Computed values

crystal & symmetry & case & method & remark & ω_max(Γ) [cm⁻¹] \\
\hline
ScYO4 & Cm & - & DFT-PBEsol & without LO-TO splitting & 903 \\
tetragonal LiCo₂P₂ & I4/mmm & on the lattice of MgCo2P2 & SevenNet-l3i5 (machine-learned potential) & without LO-TO splitting & 446 \\